Sn$_4$SSe$_3$ in P$\bar{1}$, no. 2 was studied in rVV10 (remark: doubtful: the k-mesh, or the interpolation on it, may be too coarse), where its energy relative to the Pm order equals -0.224 meV/atom. Within DFT (r2SCAN), CoNi2B3 in C2/m (at 1.5 GPa) is found to have a longest distance from B to its first shell of neighbours of 1.809 Å and a change in volume of -0.514 %. B$_2$AsSb in R3m, no. 160 ([0001] axis strained uniaxially by +2%) was studied in MACE-MPA-0+D3(BJ) (machine-learned potential), where its volume equals 15.9 Å³ per atom. BaCaTiO$_4$ in I4mm, no. 107 was studied in DFT (PBEsol), where its volume equals 13.8 Å³ per atom. Within DFT (PBEsol), Cs$_2$InPBr$_6$ in P4/mmm, no. 123 is found to have a formation energy of -1.13 eV per atom. Within PBE+D3(BJ), Hf$_4$Se$_7$Te in Pm, no. 6 is found to have a shortest distance from Se to its first shell of neighbours of 2.643 Å and a longest distance from Se to its first shell of neighbours of 2.673 Å. Within revTPSS, HfSn$_2$SiO$_8$ in Cmmm, no. 65 ((001) biaxial strain, ε$_∥$ = +3%, ε$_⊥$ = 0) is found to have an electron effective mass of 0.26 electron masses. Within DFT (PBEsol), antiperovskite tetracobalt nitride is found to have a volume of 9.9 Å³ per atom.